Calculated properties

Ca on the Zr site next to Si on the Zr site in baddeleyite (zirconia) (charge -1, spin 1/2, about C1 symmetry, nucleus: Zr with 7 O at 2.03 to 2.24 Å, 2.22 Å from the atom with the most spin) was studied in r²SCAN on HSE06 geometries (remark: this charge is never the stable one; the isotropic part is numerically unsure by about 3 MHz; the isotropic part lacks core polarization; in a test radical the isotropic part was over 25% off the all-electron value), where its ⁹¹Zr isotropic hyperfine coupling constant equals 7.02 MHz. Within PBEsol on HSE06 geometries, W on the Hf site in ordered Hf0.5Zr0.5O2 [Pc, no. 7] (polar orthorhombic phase, Hf and Zr in alternate (001) planes, charge +1, spin 1/2, about C1 symmetry, nucleus: Zr with 7 O at 2.02 to 2.27 Å, 3.42 Å from the atom with the most spin) (remark: hardly checked against measurements for such a metal; the isotropic part is numerically unsure by about 3 MHz; the isotropic part lacks core polarization) is found to have a ⁹¹Zr isotropic hyperfine coupling constant of -7.25 MHz.